Crystal; Symmetry; Theory; Formation energy from the elements [eV per atom]
rhombohedral Bi2ScAlO6; R3, rhombohedral; MACE-MPA-0+D3(BJ) (machine-learned potential); -2.46